DFT (r2SCAN) run on Ca2AgSn in P4/mmm, no. 123 finished: DOS at EF with SOC = 0.38 per eV per atom
DFT (r2SCAN) run on Hf3TiRu2 in P4/mmm, no. 123 finished: average atomic basin volume of hafnium from Bader analysis = 15.8 Å3, average atomic basin volume of titanium from Bader analysis = 16.1 Å3, average atomic basin volume of ruthenium from Bader analysis = 21.9 Å3
DFT (r2SCAN) run on WFeSn in F-43m, no. 216 finished: modulus of rigidity (G) = 84.5 GPa, Young's modulus of elasticity = 223 GPa, Poisson ratio = 0.32, density = 11.9 g cm⁻³, hydrostatic bulk modulus = 203 GPa, universal elastic anisotropy (AU) = 0.46
DFT (r2SCAN) run on AgZn2Al3 in Cmc2_1, no. 36 finished: real part of the dielectric function at 633 nm = -14, imaginary part of the relative permittivity at 633 nm = 44
DFT (r2SCAN) run on ScHfIn6 in P4/mmm, no. 123 finished: EFG Vzz (Sc) = 0.51 ×10²¹ V/m², EFG asymmetry parameter η at the Sc site = 0.00, magnitude of e²qQ/h at the Sc site = 2.70 MHz, Sc NQR frequency ν_NQR (highest line) = 0.579 MHz, EFG Vzz (Hf) = -3.46 ×10²¹ V/m², EFG asymmetry parameter η at the Hf site = 0.00
r2SCAN+rVV10 run on Sn(SO4)2 (tin(IV) sulfate) in C2/m, no. 12 finished: E(VB) − E(VB−1) = 0.00 eV
DFT (r2SCAN) run on Ca2NiRhGe2 in P-4m2, no. 115 finished: Ca 3d partial density of states at the Fermi level per eV per Ca atom = 0.46, Ni 3d partial density of states at the Fermi level per eV per Ni atom = 0.53, Rh 4d partial density of states at the Fermi level per eV per Rh atom = 0.61, Ge 4s partial density of states at the Fermi level per eV per Ge atom = 0.028, Ge 4p partial density of states at the Fermi level per eV per Ge atom = 0.49
r2SCAN+rVV10 run on K2Cu5Te5 in Cmcm, no. 63 finished: intraband plasma frequency = 2.35 eV, root-mean-square Fermi velocity = 5.41 ×10⁵ m/s, ρλ = 49.0 ×10⁻¹⁶ Ω m², minimum plasma frequency = 0.29 eV, largest intraband plasma frequency = 3.94 eV, ρλ along the most favorable axis = 17.9 ×10⁻¹⁶ Ω m²
r2SCAN+rVV10 run on RbI4Br in P-1, no. 2 finished: formation energy from the elements = -0.61 eV/atom
DFT (r2SCAN) run on TiCoPdZn in P4mm, no. 99 finished: average volume per atom = 13.7 Å³ per atom
r2SCAN+rVV10 run on MgInNpCl6 in P-31c, no. 163 finished: energy above the ground-state hull = 89 meV/atom, energy of cohesion = 3.92 eV/atom, density = 3.64 g cm⁻³, ΔEf with SOC = -1.974 eV/atom
DFT (r2SCAN) run on Pr2Ni2Sn in Immm, no. 71 finished: average volume per atom = 21.8 Å³ per atom
DFT (r2SCAN) run on AgAu3Zn in P-1 finished: intraband plasma frequency = 7.26 eV, root-mean-square Fermi velocity = 11.7 ×10⁵ m/s, ρλ = 11.3 ×10⁻¹⁶ Ω m², minimum plasma frequency = 6.83 eV, largest intraband plasma frequency = 7.61 eV, ρλ along the most favorable axis = 9.88 ×10⁻¹⁶ Ω m²
r2SCAN+rVV10 run on C6H16O4SSn in P-1 finished: second-order elastic constant C45 = -0.7 GPa, second-order elastic constant C46 = 1.7 GPa, second-order elastic constant C56 = 0.0 GPa
r2SCAN+U run on CeBiFe2O6 in Pc, no. 7 finished: energy above the ground-state hull = 40 meV/atom, density = 7.63 g cm⁻³
DFT (r2SCAN) run on orthorhombic dichromium boride finished: largest spin magnetic moment in an atom-centered sphere = 1.15 Bohr magnetons, mean spin splitting ⟨ΔEs⟩ of the filled bands (topmost 1 eV) = 0.044 eV, mean spin splitting ⟨ΔEs⟩ of the empty bands (lowest 1 eV) = 0.066 eV, maximum current spin polarization = 37 %, stabilization energy of the best altermagnetic state over the best competing magnetic state = 11 meV per magnetic atom
DFT (r2SCAN) run on ScZrIn in P6_3/mmc, no. 194 finished: real part of the dielectric function at 633 nm = 2.5, imaginary part of the relative permittivity at 633 nm = 16
DFT (r2SCAN) run on Zr3N2 in P-3m1, no. 164 finished: reflectance dip wavelength = 660 nm, R_min at the reflectivity dip = 53 %
DFT (r2SCAN) run on Y2Ga3Si in Pmm2, no. 25 finished: Y 4d partial density of states at the Fermi level per eV per Y atom = 0.58, Ga 4s partial density of states at the Fermi level per eV per Ga atom = 0.011, Ga 4p partial density of states at the Fermi level per eV per Ga atom = 0.13, Si 3p partial density of states at the Fermi level per eV per Si atom = 0.10
DFT (r2SCAN) run on LaHfZn2 in P4/mmm, no. 123 finished: DOS at EF with SOC = 0.70 per eV per atom, spin-orbit-corrected cohesive energy E_coh = 3.43 eV/atom
DFT (r2SCAN) run on TiIr2Al3 in Pmc2_1, no. 26 finished: Ti 3d partial density of states at the Fermi level per eV per Ti atom = 0.40, Ir 5d partial density of states at the Fermi level per eV per Ir atom = 0.14, Al 3p partial density of states at the Fermi level per eV per Al atom = 0.13
DFT (r2SCAN) run on BaRh2Sn2 in P21/c finished: DOS at EF with SOC = 0.45 per eV per atom
DFT (r2SCAN) run on Mn3Pt5 in Cmmm, no. 65 finished: DOS at EF = 0.43 per eV per atom
DFT (r2SCAN) run on YFeRhSi2 in I-4m2, no. 119 (remark: metallic, and in good metals electrons carry most of the heat) finished: Pugh ratio (K/G) = 1.68, longitudinal sound velocity = 6.13 km/s, vt = 3.53 km/s, average sound velocity = 3.92 km/s, Debye temperature = 466 K, minimum lattice contribution to the thermal conductivity = 1.2 W/m-K
r2SCAN+rVV10 run on CsTl3Br8 in P-3m1 finished: electron effective mass in the ab plane = 0.29 mₑ, electron effective mass along [001] = 2.6 mₑ
DFT (r2SCAN) run on Ag2Zn3Al2 in C2/m, no. 12 finished: intraband plasma frequency = 7.05 eV, root-mean-square Fermi velocity = 10.1 ×10⁵ m/s, ρλ = 10.7 ×10⁻¹⁶ Ω m², minimum plasma frequency = 5.84 eV, largest intraband plasma frequency = 8.23 eV, ρλ along the most favorable axis = 8.16 ×10⁻¹⁶ Ω m²
DFT (r2SCAN) run on FeNiPd6 in P4/mmm, no. 123 finished: density = 11 g cm⁻³
r2SCAN+U run on CaMn3Sn4O12 in Im-3, no. 204 finished: minimum Sn–O interatomic distance = 2.06 Å, minimum Mn–O interatomic distance = 2.12 Å, minimum Ca–O interatomic distance = 2.75 Å
DFT (r2SCAN) run on BaCu(SeO4)2 in P-1, no. 2 finished: average volume per atom = 13.8 Å³ per atom
DFT (r2SCAN) run on Ti2NbSb2 in Cmc2_1, no. 36, 121Sb Mössbauer resonance finished: average isomer shift relative to InSb = 1.94 mm/s
r2SCAN+rVV10 run on C10H21Br2N3 in P2_1, no. 4 finished: me*[010] = 3.3 mₑ, electron effective mass along the a axis = 3.9 mₑ
DFT (r2SCAN) run on Sc5Ni4Ru in P4/mmm, no. 123 finished: formation energy from the elements = -0.51 eV/atom